DFT results

PBEsol+U+V run on CoLi2O4Si in #1, element: Co finished: average Hubbard interaction ⟨U⟩ by the linear-response (LR) method = 7.30 eV, mean linear-response V (metal–ligand) = 1.04 eV, PBEsol+U+V d-orbital weight at the VBM = 6 %
DFT-r2SCAN run on V3Ni3Sb2Te in P3m1 finished: magnetization M = 0.78 μ_B/atom
r²SCAN+rVV10 run on K2P2Pt in #63 finished: ΔH_f = -0.63 eV atom⁻¹
r²SCAN+U run on Li2Ni2O6Te in #8 finished: volume per atom = 11.0 Å^3/atom
DFT-r2SCAN run on full-Heusler Fe2SiV, without spin polarization finished: ρ = 7.35 g/cm3, cohesive energy E_c = 4.93 eV atom⁻¹, Fermi-level density of states = 1.828 per eV per atom
DFT-r2SCAN run on Ti3N4 in P2/c finished: ΔH_f = -1.59 eV atom⁻¹
DFT-r2SCAN run on Cu2O5Sr2 in #55 finished: magnetization M = 0.00 μ_B/atom
DFT-r2SCAN run on Mn3AgC in Pm-3m finished: largest site-resolved magnetic moment = 3.43 μB, magnetic polarization J = 0.00 T, abs((N_↑ − N_↓)/(N_↑ + N_↓)) at E_F = 0.0 %, FM stabilisation energy against the most favourable competing order = -32.4 meV per magnetic atom